DFT results

orthorhombic Ba-Ag-Zn compound Ba2AgZn3 (No. 69); r²SCAN; abs. cross section per particle volume (small sphere in water, 400–700 nm) 42 μm²/μm³; abs. cross section per particle volume (small sphere in water, 700–1350 nm) 5.6 μm²/μm³
tetragonal Mg-Zn-Sn compound Mg6ZnSn (No. 123); r²SCAN; abs. cross section per particle volume (small sphere in water, 400–700 nm) 8.8 μm²/μm³; abs. cross section per particle volume (small sphere in water, 700–1350 nm) 2.3 μm²/μm³
tetragonal lanthanum scandium indium oxide (La2ScInO) (No. 123); r²SCAN; abs. cross section per particle volume (small sphere in water, 400–700 nm) 20 μm²/μm³; abs. cross section per particle volume (small sphere in water, 700–1350 nm) 5.4 μm²/μm³
tetragonal Fe-Pd-Ga compound FePd6Ga (No. 123); r²SCAN; abs. cross section per particle volume (small sphere in water, 400–700 nm) 13 μm²/μm³; abs. cross section per particle volume (small sphere in water, 700–1350 nm) 3.7 μm²/μm³